{"formula": "monoclinic CaMg5Pd6", "sg": "P2/m", "xc": "r2SCAN meta-GGA", "plasma frequency [eV]": 5.88, "Fermi-surface rms average of v_F [×10⁵ m/s]": 8.10, "ρ_0λ product [×10⁻¹⁶ Ω m²]": 12.6, "minimum unscreened plasma frequency [eV]": 5.18, "highest plasma frequency ω_p in any direction [eV]": 6.62, "resistivity scaling figure of merit ρλ for the best axis [×10⁻¹⁶ Ω m²]": 10.1}
{"formula": "orthorhombic NbTe3", "sg": "Cmcm", "xc": "r2SCAN+rVV10", "plasma frequency [eV]": 3.13, "Fermi-surface rms average of v_F [×10⁵ m/s]": 4.92, "ρ_0λ product [×10⁻¹⁶ Ω m²]": 25.6, "minimum unscreened plasma frequency [eV]": 1.50, "highest plasma frequency ω_p in any direction [eV]": 4.42, "resistivity scaling figure of merit ρλ for the best axis [×10⁻¹⁶ Ω m²]": 13.3}
{"formula": "rhombohedral Sc4MgPdGa2", "sg": "R-3m", "xc": "r2SCAN meta-GGA", "plasma frequency [eV]": 2.63, "Fermi-surface rms average of v_F [×10⁵ m/s]": 3.57, "ρ_0λ product [×10⁻¹⁶ Ω m²]": 26.4, "minimum unscreened plasma frequency [eV]": 2.53, "highest plasma frequency ω_p in any direction [eV]": 2.82, "resistivity scaling figure of merit ρλ for the best axis [×10⁻¹⁶ Ω m²]": 23.2}
{"formula": "hexagonal Sc2WFe3", "sg": "P6_3/mmc", "xc": "r2SCAN meta-GGA", "plasma frequency [eV]": 2.55, "Fermi-surface rms average of v_F [×10⁵ m/s]": 2.08, "ρ_0λ product [×10⁻¹⁶ Ω m²]": 17.4, "minimum unscreened plasma frequency [eV]": 2.02, "highest plasma frequency ω_p in any direction [eV]": 2.78, "resistivity scaling figure of merit ρλ for the best axis [×10⁻¹⁶ Ω m²]": 15.3}
{"formula": "rhombohedral Tl4CaCdO8", "sg": "R3m", "xc": "r2SCAN meta-GGA", "plasma frequency [eV]": 0.68, "Fermi-surface rms average of v_F [×10⁵ m/s]": 2.35, "ρ_0λ product [×10⁻¹⁶ Ω m²]": 454, "minimum unscreened plasma frequency [eV]": 0.66, "highest plasma frequency ω_p in any direction [eV]": 0.72, "resistivity scaling figure of merit ρλ for the best axis [×10⁻¹⁶ Ω m²]": 350}
{"formula": "Pt2AuTe3", "sg": "P-3m1", "xc": "r2SCAN meta-GGA", "plasma frequency [eV]": 2.91, "Fermi-surface rms average of v_F [×10⁵ m/s]": 4.40, "ρ_0λ product [×10⁻¹⁶ Ω m²]": 29.5, "minimum unscreened plasma frequency [eV]": 2.56, "highest plasma frequency ω_p in any direction [eV]": 3.08, "resistivity scaling figure of merit ρλ for the best axis [×10⁻¹⁶ Ω m²]": 27.3}
{"formula": "tetragonal ordered BaPd2Sb0.5As1.5", "sg": "P-4m2", "xc": "r2SCAN meta-GGA", "plasma frequency [eV]": 3.74, "Fermi-surface rms average of v_F [×10⁵ m/s]": 4.63, "ρ_0λ product [×10⁻¹⁶ Ω m²]": 18.5, "minimum unscreened plasma frequency [eV]": 1.54, "highest plasma frequency ω_p in any direction [eV]": 4.45, "resistivity scaling figure of merit ρλ for the best axis [×10⁻¹⁶ Ω m²]": 13.3}
{"formula": "GdRu2B2", "sg": "Fddd", "xc": "r2SCAN meta-GGA", "plasma frequency [eV]": 2.89, "Fermi-surface rms average of v_F [×10⁵ m/s]": 3.92, "ρ_0λ product [×10⁻¹⁶ Ω m²]": 25.1, "minimum unscreened plasma frequency [eV]": 1.85, "highest plasma frequency ω_p in any direction [eV]": 3.47, "resistivity scaling figure of merit ρλ for the best axis [×10⁻¹⁶ Ω m²]": 18.5}
{"formula": "cubic ScCo4Sn", "sg": "F-43m", "xc": "r2SCAN meta-GGA", "plasma frequency [eV]": 2.57, "Fermi-surface rms average of v_F [×10⁵ m/s]": 1.93, "ρ_0λ product [×10⁻¹⁶ Ω m²]": 14.9, "spin polarization of the current [%]": -97}
{"formula": "monoclinic La4Ni2GaGe4", "sg": "C2/m", "xc": "r2SCAN meta-GGA", "plasma frequency [eV]": 2.25, "Fermi-surface rms average of v_F [×10⁵ m/s]": 3.02, "ρ_0λ product [×10⁻¹⁶ Ω m²]": 32.0, "minimum unscreened plasma frequency [eV]": 1.83, "highest plasma frequency ω_p in any direction [eV]": 2.76, "resistivity scaling figure of merit ρλ for the best axis [×10⁻¹⁶ Ω m²]": 23.2}
{"formula": "tetragonal Mg5RhAu2In2", "sg": "P4/mbm", "xc": "r2SCAN meta-GGA", "plasma frequency [eV]": 5.75, "Fermi-surface rms average of v_F [×10⁵ m/s]": 8.68, "ρ_0λ product [×10⁻¹⁶ Ω m²]": 13.7, "minimum unscreened plasma frequency [eV]": 5.73, "highest plasma frequency ω_p in any direction [eV]": 5.76, "resistivity scaling figure of merit ρλ for the best axis [×10⁻¹⁶ Ω m²]": 13.1}
{"formula": "trigonal Zr3Fe8Ga", "sg": "P3m1", "xc": "r2SCAN meta-GGA", "plasma frequency [eV]": 2.18, "Fermi-surface rms average of v_F [×10⁵ m/s]": 2.22, "ρ_0λ product [×10⁻¹⁶ Ω m²]": 27.6, "minimum unscreened plasma frequency [eV]": 2.12, "highest plasma frequency ω_p in any direction [eV]": 2.21, "resistivity scaling figure of merit ρλ for the best axis [×10⁻¹⁶ Ω m²]": 27.0}